Calculated properties

Calculations on a Pt_Ni center (site 1 of 2) in TiNi3 in C2/m (substituted fraction x = 1/27) with r2SCAN+rVV10 (remark: doubtful: the average over energy may be far from the value at the Fermi level itself, and can even change the other way) yield a density of states within about 0.4 eV of the Fermi level of 0.347 states/eV per atom.
Calculations on a neutral V_W center in WMo3N2 in P-4m2 (24-site supercell) with GGA-PBEsol yield a density of states within about 0.4 eV of the Fermi level of 0.557 states/eV per atom.
Calculations on a neutral N vacancy (site 3 of 4) in Hf3Zr3Nb2N8 in C2/m (48-atom cell) with GGA-PBEsol (remark: doubtful: it relaxed to a cell whose proportions differ from the given one's by over 8%) yield a density of states within about 0.4 eV of the Fermi level of 0.339 states/eV per atom.
Calculations on SrCu2O3 in Pmmn with HSE yield a density of states within about 0.4 eV of the Fermi level of 0.235 states/eV per atom.
With r2SCAN+D3(BJ), we obtain for an Al_Ga center in CaRh2GaSi in I4mm (substituted fraction x = 1/5) a density of states within about 0.4 eV of the Fermi level of 0.378 states/eV per atom.
Calculations on Cu substituting for Ga in Y2GaSi2 in P4/mbm (1 in 6) with r2SCAN+rVV10 yield a density of states within about 0.4 eV of the Fermi level of 0.324 states/eV per atom.
Calculations on SrHf3N4 in P63/mmc with r²SCAN yield a density of states within about 0.4 eV of the Fermi level of 0.239 states/eV per atom.
With LDA, we obtain for Pb substituting for Sn in ZrRhSn in P-62c (1 in 12) a density of states within about 0.4 eV of the Fermi level of 0.430 states/eV per atom.
Calculations on a neutral V_Ir center in CaIr2In7 in I4/mmm (30-site supercell) with vdW-DF3-opt2 yield a density of states within about 0.4 eV of the Fermi level of 0.477 states/eV per atom.
Calculations on Ta2Si in I4/mcm with WC yield a density of states within about 0.4 eV of the Fermi level of 0.596 states/eV per atom.
With rVV10, we obtain for a Br_Se center (site 4 of 4) in Pt5SSe4Te5 in P3m1 (substituted fraction x = 1/12) a density of states within about 0.4 eV of the Fermi level of 0.430 states/eV per atom.
With r²SCAN, we obtain for Zr2TiV6Mn3 in Immm a density of states within about 0.4 eV of the Fermi level of 0.990 states/eV per atom, a shear modulus (Hill average) of 42.76 GPa, a Young's modulus (Hill average) of 118.5 GPa, an energy of mixing from TiV2Mn and ZrV2Mn in the Immm structure of 3.945 meV/atom, a Poisson's ratio (Hill average) of 0.386 and a longitudinal speed of sound in a polycrystal of 5.799 km/s.